{"compound": "ilmenite-type lithium niobate", "space_group": "R-3", "system": "B_Li defect, 12.5% B doping", "method": "PBEsol+DMFT", "long-time d-shell moment in the paramagnet (maximum over sites) [Bohr magnetons]": 0.742, "largest instantaneous d-shell moment m_inst [Bohr magnetons]": 1.554}
{"compound": "monoclinic RuIr3Co", "space_group": "C2/m", "method": "hybrid DFT (HSE06)", "mean density of states in a window of roughly ±0.2 eV centred on EF [states/eV per atom]": 0.610, "spin polarization near EF [%]": -2.33, "maximum spin magnetic moment on a single atom [Bohr magnetons]": 2.320}